Relaxed structures from a DFT study of these cases:
- an O vacancy with added H near the interface of SiO2 on the polar faces of GaN
- an O vacancy near the interface of SiO2 on the polar faces of GaN

They can include metastable forms and reference structures, such as a clean host or a free molecule. Learned potentials proposed many of the starting structures, and made any amorphous part.

A periodic cell (Ga79H7N75O72Si33, charge +3), relaxed in r2SCAN:
266
Lattice="11.4786 0 0 -0.4415 11.4701 0 0.483 -0.349 25.1699" pbc="T T T"
N 2.244 8.968 0.421
N 3.07 5.804 0.478
N 8.426 7.3 0.512
N 5.367 8.081 0.638
N 4.574 11.187 0.573
N 9.319 4.252 0.692
N 6.185 4.964 0.682
N 0.035 6.567 0.665
N 1.873 0.56 0.814
N 0.944 3.542 0.819
N 10.684 9.65 0.822
N 7.694 10.389 0.763
N 10.28 1.253 0.896
N 7.171 1.987 0.874
N 4.072 2.805 0.938
Ga 1.806 7.151 1.196
Ga 4.041 9.429 1.197
Ga 3.701 0.962 1.346
Ga 11.064 4.809 1.343
Ga 7.957 5.509 1.252
Ga 4.904 6.266 1.279
Ga 10.203 7.84 1.289
Ga 7.152 8.615 1.331
Ga 0.983 10.207 1.347
Ga 6.75 0.172 1.359
Ga 8.941 2.493 1.436
Ga 2.705 4.069 1.363
Ga 0.525 1.776 1.501
Ga 5.851 3.253 1.484
Ga 9.406 10.956 1.479
N 8.022 5.554 3.233
N 4.931 6.306 3.229
N 1.863 7.103 3.176
N 10.224 7.838 3.247
N 4.063 9.375 3.186
N 6.734 0.172 3.317
N 3.662 0.948 3.31
N 2.734 4.046 3.306
N 11.115 4.787 3.297
N 7.157 8.59 3.267
N 0.996 10.139 3.283
N 0.561 1.736 3.412
N 8.928 2.493 3.38
N 5.848 3.249 3.397
N 9.385 10.9 3.401
Ga 6.273 5.054 3.944
Ga 3.176 5.829 3.913
Ga 0.098 6.579 3.889
Ga 8.477 7.31 3.931
Ga 5.374 8.092 3.889
Ga 2.324 8.862 3.901
Ga 10.712 9.604 3.948
Ga 4.527 11.133 3.941
Ga 1.898 0.445 3.963
Ga 10.264 1.226 4.014
Ga 7.166 1.956 3.994
Ga 4.064 2.746 3.964
Ga 0.976 3.537 3.979
Ga 9.344 4.294 3.951
Ga 7.608 10.37 3.967
N 1.896 0.425 5.911
N 7.168 1.954 5.935
N 4.08 2.734 5.918
N 0.996 3.502 5.92
N 9.363 4.275 5.905
N 6.289 5.04 5.897
N 3.213 5.807 5.862
N 0.122 6.563 5.859
N 8.499 7.307 5.893
N 5.408 8.077 5.866
N 2.341 8.849 5.866
N 10.736 9.596 5.9
N 7.623 10.36 5.92
N 4.537 11.123 5.906
N 10.282 1.202 5.958
Ga 3.657 0.938 6.536
Ga 8.936 2.479 6.537
Ga 5.855 3.254 6.547
Ga 2.764 4.032 6.527
Ga 11.139 4.776 6.513
Ga 1.894 7.067 6.511
Ga 10.268 7.819 6.527
Ga 7.172 8.575 6.537
Ga 1.023 10.114 6.536
Ga 9.404 10.866 6.531
Ga 6.744 0.169 6.558
Ga 0.587 1.704 6.553
Ga 8.04 5.531 6.572
Ga 4.97 6.299 6.553
Ga 4.099 9.342 6.55
N 6.767 0.162 8.522
N 3.671 0.931 8.499
N 0.62 1.676 8.533
N 8.943 2.449 8.478
N 5.87 3.246 8.509
N 2.775 4.032 8.467
N 11.149 4.745 8.461
N 8.046 5.501 8.545
N 4.996 6.274 8.525
N 1.92 7.049 8.459
N 10.277 7.814 8.502
N 7.194 8.564 8.508
N 4.119 9.33 8.538
N 1.048 10.11 8.51
N 9.436 10.847 8.487
Ga 10.281 1.187 9.054
Ga 7.184 1.966 9.144
Ga 4.084 2.747 9.085
Ga 1.028 3.506 9.088
Ga 9.393 4.213 9.132
Ga 0.161 6.521 9.051
Ga 8.502 7.278 9.136
Ga 2.329 8.804 9.148
Ga 10.776 9.598 9.126
Ga 7.671 10.35 9.122
Ga 4.554 11.145 9.119
Ga 1.953 0.392 9.181
Ga 6.283 4.999 9.25
Ga 3.23 5.785 9.193
Ga 5.45 8.031 9.166
N 10.318 1.171 10.992
N 4.056 2.758 10.986
N 0.175 6.513 10.977
N 7.171 1.951 11.121
N 1.02 3.477 11.056
N 9.404 4.146 11.065
N 3.238 5.777 11.13
N 8.524 7.251 11.148
N 2.357 8.799 11.112
N 10.852 9.551 11.14
N 7.741 10.35 11.067
N 4.553 11.145 11.118
N 5.471 8.034 11.183
N 1.989 0.392 11.322
N 6.272 4.969 11.301
Ga 0.6 1.68 11.416
Ga 10.329 7.755 11.404
Ga 4.123 9.329 11.437
Ga 11.163 4.748 11.627
Ga 6.818 0.142 11.659
Ga 9.527 10.856 11.66
Ga 3.796 1.056 11.809
Ga 8.966 2.377 11.753
Ga 5.771 3.127 11.751
Ga 2.768 4.004 11.809
Ga 8.107 5.414 11.793
Ga 1.895 6.996 11.847
Ga 7.251 8.587 11.761
Ga 4.933 6.271 11.982
Ga 1.117 10.031 11.989
O 4.787 1.951 13.336
H 2.718 3.851 13.331
O 6.706 -0.117 13.436
O 11.2 5.132 13.387
H 1.737 6.984 13.362
O 10.194 11.139 13.369
O 8.928 1.714 13.492
O 8.5 5.149 13.529
O 7.301 8.844 13.571
O 4.823 6.405 13.817
O 1.556 9.704 13.766
Si 9.787 0.648 14.308
Si 9.904 5.177 14.316
Si 6.827 10.172 14.307
Si 4.962 2.257 14.956
O 6.192 3.353 14.98
Si 2.256 9.292 15.15
O 8.289 10.823 15.066
O 9.913 6.537 15.245
Si 4.015 6.567 15.208
O 3.183 7.977 15.168
O 9.99 3.914 15.324
O 2.91 5.363 15.347
O 10.677 1.359 15.45
O 5.82 9.917 15.533
O 3.606 2.851 15.647
O 3.19 10.546 15.627
O 1.037 3.277 15.766
O 5.371 0.956 15.862
Si 10.97 2.872 16.04
Si 2.491 3.972 16.063
O 7.641 5.522 16.076
Si 6.98 4.009 16.248
Si 4.673 10.86 16.206
Si 8.752 6.719 16.345
O 8.359 8.337 16.301
O 1.17 9.122 16.41
Si 8.715 9.902 16.447
O 4.979 6.591 16.576
O 10.296 10.231 16.586
O 7.983 2.875 16.844
O 5.834 4.248 17.371
Si 0.115 9.755 17.399
O 7.852 10.662 17.544
O 10.511 2.813 17.607
O 2.358 4.378 17.631
H 2.117 0.046 17.683
O 4.707 10.444 17.764
Si 5.527 5.755 17.888
O 9.292 6.443 17.854
Si 8.964 2.794 18.143
O 0.996 11.069 18.218
O 11.043 9.062 18.739
O 6.875 6.202 18.755
Si 8.311 -0.171 19.035
O 8.733 1.393 18.955
O 8.625 4.112 19.04
Si 3.165 4.481 19.013
O 4.318 5.614 18.959
Si 8.434 5.73 19.042
O 3.749 2.987 19.183
Si 4.917 10.679 19.352
O 4.431 0.488 19.635
O 6.427 11.094 19.686
O 8.852 10.301 19.851
Si 1.62 -0.279 20.025
Si 10.295 9.672 20.09
Si 3.682 1.776 20.208
O 4.472 9.349 20.195
O 2.14 1.191 20.321
O 2.225 4.847 20.292
O 9.114 6.235 20.446
O 2.02 9.914 20.436
O 11.167 10.973 20.526
O 2.659 7.372 20.816
Si 3.161 8.907 21.038
O 10.315 8.469 21.133
Si 1.904 6.036 21.317
O 0.274 6.235 21.379
Si 10.244 6.882 21.396
O 4.248 2.341 21.59
O 5.338 0.094 22.372
O 3.267 9.049 22.64
Si 4.904 1.56 22.84
O 2.337 5.553 22.916
O 9.834 6.687 22.987
O 5.859 9.032 23.345
O 4.844 4.49 23.368
O 1.04 7.817 23.536
O 6.096 2.307 23.635
O 9.714 2.256 23.606
O 8.369 4.473 23.588
O 11.156 4.499 23.606
O 7.038 6.64 23.622
O 8.487 8.697 23.632
O 7.82 -0.192 23.729
O 1.086 1.357 23.732
O 4.374 6.99 23.656
O 1.567 10.379 23.776
Ga 5.632 10.748 23.79
O 9.949 10.717 23.775
O 3.647 1.214 23.869
Ga 6.583 4.098 23.924
Si 3.76 5.521 23.861
Ga 0.426 6.119 23.902
Si 8.577 7.132 23.948
Si 2.197 8.878 23.856
Si 9.765 3.786 24.049
Si 5.797 7.644 24.04
Ga 10.834 0.961 24.097
Si 2.282 0.436 24.234
Si 8.476 10.217 24.161
H 7.64 1.617 25.017
H 1.379 3.087 24.971
H 11.104 9.422 24.975
H 4.639 2.467 25.096

A periodic cell (Ga79H7N75O72Si33, charge +3), relaxed in r2SCAN:
266
Lattice="11.4786 0 0 -0.4415 11.4701 0 0.483 -0.349 25.1699" pbc="T T T"
N 2.246 8.958 0.429
N 3.064 5.788 0.468
N 8.427 7.284 0.51
N 0.03 6.555 0.65
N 5.371 8.065 0.638
N 4.575 11.17 0.567
N 9.316 4.236 0.68
N 6.182 4.945 0.67
N 1.864 0.52 0.783
N 0.944 3.52 0.805
N 10.684 9.633 0.815
N 7.693 10.374 0.756
N 10.276 1.237 0.884
N 7.169 1.971 0.866
N 4.069 2.785 0.929
Ga 7.953 5.491 1.248
Ga 1.8 7.123 1.197
Ga 4.053 9.415 1.205
Ga 3.697 0.941 1.336
Ga 11.062 4.791 1.331
Ga 4.903 6.247 1.274
Ga 10.2 7.822 1.291
Ga 7.155 8.601 1.332
Ga 6.75 0.158 1.359
Ga 8.938 2.479 1.43
Ga 2.703 4.051 1.356
Ga 0.974 10.184 1.362
Ga 0.522 1.755 1.487
Ga 5.847 3.235 1.479
Ga 9.403 10.941 1.475
N 8.019 5.538 3.225
N 4.929 6.29 3.222
N 1.861 7.086 3.169
N 10.222 7.822 3.244
N 4.062 9.358 3.184
N 6.732 0.156 3.312
N 3.656 0.929 3.297
N 2.732 4.029 3.297
N 11.113 4.771 3.284
N 7.156 8.575 3.264
N 0.993 10.121 3.284
N 0.562 1.717 3.396
N 8.927 2.477 3.37
N 5.846 3.232 3.389
N 9.383 10.884 3.394
Ga 9.343 4.279 3.946
Ga 6.271 5.036 3.942
Ga 3.176 5.811 3.911
Ga 0.095 6.56 3.889
Ga 8.474 7.293 3.93
Ga 5.374 8.074 3.89
Ga 2.323 8.843 3.903
Ga 4.524 11.118 3.94
Ga 1.897 0.43 3.964
Ga 10.263 1.21 4.009
Ga 7.165 1.941 3.991
Ga 4.061 2.729 3.959
Ga 0.974 3.52 3.971
Ga 10.707 9.587 3.952
Ga 7.606 10.355 3.968
N 1.894 0.409 5.905
N 10.28 1.187 5.949
N 7.166 1.938 5.928
N 4.077 2.716 5.91
N 0.992 3.486 5.908
N 9.36 4.26 5.897
N 6.286 5.024 5.891
N 3.211 5.792 5.857
N 0.12 6.547 5.853
N 8.496 7.291 5.888
N 5.405 8.062 5.862
N 2.339 8.833 5.863
N 10.733 9.58 5.897
N 7.621 10.345 5.916
N 4.534 11.107 5.901
Ga 3.655 0.922 6.538
Ga 8.934 2.464 6.533
Ga 5.853 3.238 6.545
Ga 2.761 4.016 6.522
Ga 11.137 4.759 6.51
Ga 1.891 7.051 6.512
Ga 10.265 7.803 6.528
Ga 7.17 8.56 6.538
Ga 1.02 10.098 6.538
Ga 9.401 10.851 6.53
Ga 6.741 0.154 6.558
Ga 0.585 1.689 6.551
Ga 8.037 5.515 6.572
Ga 4.969 6.283 6.555
Ga 4.097 9.327 6.553
N 6.765 0.148 8.518
N 3.668 0.914 8.496
N 0.618 1.66 8.523
N 8.939 2.436 8.469
N 5.868 3.231 8.502
N 2.772 4.017 8.459
N 11.147 4.73 8.455
N 8.042 5.486 8.541
N 4.995 6.26 8.524
N 1.916 7.035 8.457
N 10.273 7.798 8.498
N 7.191 8.549 8.504
N 4.117 9.316 8.536
N 1.045 10.095 8.508
N 9.433 10.834 8.48
Ga 10.278 1.174 9.049
Ga 7.181 1.953 9.146
Ga 4.082 2.733 9.079
Ga 1.025 3.489 9.086
Ga 9.39 4.199 9.129
Ga 0.157 6.507 9.053
Ga 8.498 7.263 9.139
Ga 10.771 9.583 9.127
Ga 7.67 10.336 9.122
Ga 4.553 11.13 9.123
Ga 1.949 0.377 9.184
Ga 3.228 5.77 9.191
Ga 5.449 8.018 9.171
Ga 2.327 8.79 9.154
Ga 6.28 4.982 9.255
N 10.313 1.161 10.979
N 4.052 2.746 10.974
N 1.016 3.459 11.048
N 0.169 6.499 10.978
N 7.169 1.94 11.117
N 9.401 4.135 11.057
N 3.236 5.764 11.123
N 8.519 7.237 11.148
N 2.353 8.787 11.115
N 10.843 9.538 11.132
N 7.74 10.337 11.062
N 4.554 11.131 11.124
N 5.472 8.025 11.184
N 1.984 0.377 11.316
N 6.269 4.952 11.302
Ga 0.594 1.664 11.422
Ga 10.324 7.742 11.408
Ga 4.119 9.315 11.448
Ga 11.161 4.73 11.624
Ga 6.822 0.131 11.664
Ga 9.525 10.849 11.656
Ga 3.793 1.046 11.794
Ga 8.964 2.367 11.75
Ga 5.764 3.107 11.77
Ga 2.764 3.99 11.802
Ga 8.104 5.398 11.797
Ga 7.252 8.578 11.771
Ga 1.893 6.98 11.851
Ga 4.931 6.258 11.979
Ga 1.103 10.016 11.999
O 4.825 1.984 13.311
H 2.716 3.835 13.323
O 10.224 11.165 13.345
O 6.752 -0.117 13.441
O 11.21 5.081 13.386
H 1.737 6.945 13.363
O 8.947 1.722 13.49
O 8.512 5.127 13.528
O 7.338 8.848 13.577
O 4.825 6.414 13.807
O 1.475 9.65 13.765
Si 9.816 0.658 14.302
Si 9.917 5.159 14.318
Si 6.875 10.178 14.323
Si 4.98 2.287 14.939
O 6.205 3.389 14.969
O 3.158 7.975 15.145
Si 2.229 9.296 15.143
O 8.346 10.83 15.068
O 9.937 6.535 15.22
Si 4.005 6.584 15.194
O 2.913 5.37 15.333
O 10.7 1.376 15.438
O 9.994 3.923 15.356
O 5.861 9.94 15.543
O 3.237 10.543 15.451
O 3.62 2.874 15.618
O 5.386 0.977 15.821
O 1.041 3.299 15.784
Si 10.98 2.874 16.057
Si 2.502 3.982 16.054
O 7.657 5.558 16.07
Si 4.658 10.879 16.131
Si 6.99 4.046 16.238
Si 8.795 6.739 16.334
O 8.444 8.364 16.301
O 1.2 9.148 16.435
Si 8.809 9.93 16.461
O 4.981 6.626 16.557
O 10.368 10.306 16.627
O 7.973 2.902 16.846
O 5.837 4.29 17.356
Si 0.208 9.85 17.469
O 7.892 10.661 17.541
O 10.498 2.794 17.621
O 2.39 4.4 17.623
O 4.633 10.483 17.698
O 9.323 6.434 17.844
Si 5.539 5.8 17.866
Si 8.947 2.8 18.146
O 1.085 11.003 18.295
O 6.89 6.238 18.737
O 10.995 9.059 18.735
O 4.334 5.676 18.949
Si 8.283 -0.172 19.026
O 8.68 1.404 18.962
O 8.622 4.125 19.047
Si 3.195 4.529 18.996
Si 8.442 5.745 19.026
O 3.8 3.052 19.204
Si 4.848 10.729 19.265
O 4.362 0.505 19.638
O 6.369 11.073 19.625
Si 1.515 -0.127 19.871
O 8.81 10.323 19.89
O 4.316 9.398 20.093
Si 10.268 9.693 20.069
Si 3.641 1.82 20.189
O 2.078 1.297 20.299
O 2.239 4.901 20.268
O 9.106 6.264 20.438
O 11.139 10.999 20.538
O 2.56 7.449 20.787
O 1.946 10.138 20.871
O 10.315 8.502 21.147
Si 3.178 8.908 21.089
Si 1.882 6.059 21.304
O 0.258 6.244 21.383
Si 10.232 6.912 21.385
O 4.22 2.324 21.592
H 1.571 10.284 21.782
O 5.309 0.061 22.377
O 3.325 8.977 22.68
Si 4.894 1.542 22.825
O 2.345 5.577 22.89
O 9.847 6.687 22.987
O 5.87 9.018 23.346
O 4.834 4.459 23.365
O 1.047 7.822 23.535
O 9.713 2.242 23.591
O 6.098 2.281 23.613
O 8.367 4.458 23.577
O 11.156 4.484 23.598
O 7.047 6.624 23.62
O 8.488 8.682 23.629
O 7.827 -0.205 23.716
O 1.078 1.318 23.701
O 4.397 6.962 23.657
O 1.62 10.368 23.66
Si 3.76 5.503 23.85
Ga 5.641 10.737 23.789
O 9.956 10.696 23.771
O 3.642 1.213 23.87
Ga 6.581 4.072 23.913
Ga 0.394 6.121 23.885
Si 8.582 7.119 23.948
Si 2.226 8.844 23.89
Si 9.763 3.771 24.037
Si 5.811 7.628 24.043
Ga 10.825 0.945 24.087
Si 2.284 0.423 24.216
Si 8.478 10.201 24.154
H 7.639 1.599 25.009
H 1.379 3.075 24.955
H 11.097 9.403 24.969
H 4.634 2.449 25.087

A periodic cell (Ga79H7N75O72Si33, charge +3), relaxed in r2SCAN:
266
Lattice="11.4786 0 0 -0.4415 11.4701 0 0.483 -0.349 25.1699" pbc="T T T"
N 2.249 8.961 0.421
N 3.079 5.799 0.469
N 8.441 7.302 0.483
N 5.37 8.069 0.644
N 4.582 11.18 0.571
N 9.338 4.253 0.677
N 6.195 4.956 0.671
N 0.065 6.555 0.683
N 7.703 10.365 0.732
N 1.88 0.55 0.813
N 0.952 3.532 0.815
N 10.693 9.643 0.814
N 10.282 1.239 0.87
N 7.181 1.978 0.863
N 4.081 2.798 0.93
Ga 7.967 5.502 1.241
Ga 1.832 7.149 1.218
Ga 4.046 9.425 1.203
Ga 3.706 0.956 1.344
Ga 4.914 6.252 1.282
Ga 10.22 7.832 1.282
Ga 7.157 8.601 1.331
Ga 0.992 10.2 1.35
Ga 6.758 0.162 1.353
Ga 8.951 2.486 1.422
Ga 2.713 4.059 1.36
Ga 11.078 4.796 1.356
Ga 0.528 1.763 1.493
Ga 5.859 3.243 1.479
Ga 9.413 10.946 1.472
N 8.031 5.546 3.22
N 4.939 6.295 3.226
N 1.876 7.095 3.185
N 10.232 7.828 3.237
N 4.07 9.366 3.186
N 6.745 0.16 3.305
N 3.669 0.938 3.306
N 2.742 4.036 3.301
N 11.123 4.778 3.299
N 7.166 8.58 3.259
N 1.003 10.128 3.282
N 0.566 1.724 3.402
N 8.937 2.484 3.364
N 5.857 3.238 3.389
N 9.389 10.889 3.388
Ga 9.35 4.284 3.95
Ga 6.283 5.043 3.943
Ga 3.186 5.816 3.92
Ga 0.106 6.57 3.893
Ga 8.486 7.3 3.929
Ga 5.381 8.082 3.892
Ga 2.332 8.856 3.911
Ga 10.719 9.595 3.948
Ga 4.535 11.125 3.942
Ga 1.905 0.436 3.963
Ga 10.27 1.215 4.011
Ga 7.175 1.946 3.988
Ga 4.072 2.736 3.964
Ga 0.985 3.523 3.979
Ga 7.615 10.36 3.969
N 1.902 0.413 5.907
N 10.287 1.189 5.95
N 7.174 1.941 5.925
N 4.087 2.721 5.914
N 1.002 3.49 5.915
N 9.368 4.264 5.899
N 6.295 5.029 5.892
N 3.219 5.797 5.864
N 0.128 6.554 5.857
N 8.505 7.296 5.887
N 5.414 8.067 5.864
N 2.347 8.839 5.869
N 10.741 9.585 5.896
N 7.629 10.349 5.916
N 4.544 11.112 5.903
Ga 3.663 0.926 6.541
Ga 8.941 2.466 6.535
Ga 5.863 3.241 6.547
Ga 2.771 4.02 6.528
Ga 11.146 4.764 6.511
Ga 1.9 7.057 6.518
Ga 10.273 7.81 6.532
Ga 7.178 8.564 6.541
Ga 1.027 10.104 6.543
Ga 9.409 10.854 6.535
Ga 6.749 0.158 6.561
Ga 0.593 1.691 6.555
Ga 8.046 5.521 6.573
Ga 4.978 6.288 6.558
Ga 4.105 9.332 6.558
N 6.771 0.15 8.521
N 3.674 0.916 8.5
N 0.625 1.66 8.527
N 8.946 2.435 8.47
N 5.876 3.232 8.505
N 2.78 4.019 8.463
N 11.156 4.733 8.454
N 8.048 5.49 8.541
N 5.001 6.263 8.525
N 1.923 7.04 8.462
N 10.279 7.803 8.501
N 7.198 8.552 8.507
N 4.122 9.318 8.54
N 1.05 10.097 8.514
N 9.44 10.835 8.485
Ga 10.285 1.175 9.057
Ga 4.089 2.733 9.086
Ga 1.033 3.489 9.086
Ga 9.397 4.2 9.123
Ga 0.163 6.511 9.054
Ga 8.505 7.265 9.143
Ga 10.778 9.586 9.137
Ga 7.676 10.338 9.127
Ga 4.559 11.132 9.129
Ga 1.956 0.378 9.194
Ga 7.188 1.954 9.151
Ga 3.233 5.773 9.194
Ga 5.455 8.021 9.174
Ga 2.332 8.794 9.164
Ga 6.285 4.985 9.255
N 10.32 1.161 10.989
N 4.059 2.743 10.981
N 1.025 3.458 11.046
N 9.407 4.132 11.046
N 0.173 6.501 10.978
N 7.175 1.939 11.123
N 3.239 5.765 11.126
N 2.357 8.79 11.128
N 10.85 9.539 11.145
N 7.745 10.338 11.068
N 4.559 11.131 11.126
N 8.524 7.236 11.155
N 5.476 8.025 11.185
N 1.99 0.375 11.329
N 6.27 4.953 11.299
Ga 0.601 1.665 11.427
Ga 10.33 7.743 11.416
Ga 4.125 9.316 11.455
Ga 11.166 4.728 11.611
Ga 6.825 0.131 11.671
Ga 9.528 10.849 11.668
Ga 3.798 1.045 11.813
Ga 8.97 2.371 11.759
Ga 5.77 3.108 11.767
Ga 2.77 3.99 11.805
Ga 8.107 5.392 11.787
Ga 7.254 8.578 11.775
Ga 1.895 6.98 11.856
Ga 4.933 6.26 11.981
Ga 1.109 10.015 12.026
O 4.804 1.948 13.323
H 2.722 3.833 13.326
O 6.744 -0.119 13.448
O 11.208 5.065 13.374
H 1.728 6.945 13.366
O 10.211 11.154 13.363
O 8.945 1.718 13.497
O 8.504 5.048 13.509
O 7.325 8.847 13.58
O 4.812 6.417 13.807
O 1.477 9.661 13.798
Si 9.803 0.652 14.318
Si 9.909 5.137 14.296
Si 6.857 10.172 14.332
Si 4.968 2.249 14.951
O 6.195 3.352 14.961
O 9.89 6.548 15.143
O 8.326 10.828 15.084
Si 3.989 6.575 15.195
O 3.13 7.956 15.157
Si 2.212 9.286 15.187
O 2.914 5.348 15.332
O 10.009 3.931 15.363
O 10.682 1.368 15.459
O 3.225 10.517 15.529
O 3.618 2.851 15.631
O 5.848 9.924 15.552
O 5.379 0.949 15.846
O 1.047 3.281 15.777
O 7.625 5.549 16.021
Si 10.987 2.871 16.06
Si 2.505 3.963 16.063
Si 6.976 4.034 16.216
Si 4.658 10.853 16.187
Si 8.756 6.736 16.267
O 8.381 8.351 16.273
O 1.181 9.12 16.477
Si 8.777 9.906 16.464
O 4.966 6.62 16.553
O 10.338 10.226 16.644
O 7.983 2.916 16.837
O 5.834 4.282 17.342
Si 0.188 9.842 17.503
O 10.51 2.82 17.623
O 2.387 4.388 17.629
O 7.897 10.638 17.572
O 4.683 10.448 17.749
O 9.32 6.418 17.762
Si 5.524 5.789 17.855
Si 8.959 2.819 18.134
O 0.944 11.062 18.286
O 6.891 6.244 18.7
O 10.972 9.026 18.806
O 8.7 1.425 18.947
Si 8.294 -0.142 19.031
O 8.631 4.143 19.04
Si 3.195 4.501 19.005
O 4.337 5.648 18.95
Si 8.441 5.755 18.95
O 3.792 3.027 19.21
Si 4.896 10.702 19.327
O 4.454 0.523 19.648
O 6.414 11.1 19.663
Si 1.615 -0.245 19.908
O 8.834 10.381 19.931
Si 10.3 9.8 20.065
Si 3.658 1.787 20.199
O 4.477 9.38 20.2
O 2.132 1.217 20.318
O 2.244 4.887 20.281
O 9.144 6.342 20.332
O 2.017 9.972 20.481
O 11.201 10.995 20.619
O 2.681 7.421 20.828
Si 3.157 8.976 21.04
Si 1.932 6.083 21.284
O 0.29 6.322 21.289
O 10.208 8.575 21.287
Si 10.242 6.824 21.367
O 4.22 2.34 21.602
H 9.815 8.914 22.144
O 5.357 0.089 22.361
O 3.283 9.069 22.659
Si 4.899 1.55 22.821
O 2.331 5.579 22.91
O 9.785 6.655 22.912
O 4.859 4.511 23.349
O 5.931 9.043 23.378
O 1.026 7.82 23.533
O 8.611 8.705 23.537
O 6.087 2.302 23.629
O 9.746 2.277 23.58
O 8.374 4.48 23.587
O 11.153 4.546 23.571
O 7.045 6.667 23.615
O 7.827 -0.186 23.719
O 1.104 1.366 23.739
O 4.377 7.006 23.653
O 9.947 10.726 23.714
O 1.537 10.366 23.789
Ga 5.629 10.759 23.791
O 3.666 1.175 23.876
Ga 6.587 4.079 23.916
Si 3.776 5.531 23.856
Ga 0.546 6.085 23.94
Si 8.583 7.123 23.928
Si 2.199 8.88 23.855
Si 9.781 3.802 24.037
Ga 10.85 0.966 24.069
Si 5.798 7.65 24.051
Si 8.479 10.222 24.146
Si 2.287 0.423 24.231
H 7.644 1.608 25.006
H 1.389 3.068 24.967
H 11.129 9.413 24.968
H 4.649 2.453 25.087
